LaYO3(11-20) [P3m1, No. 156], 3.8 Å film
functional: HSE06@PBE
conduction band minimum below the vacuum level: 1.29 eV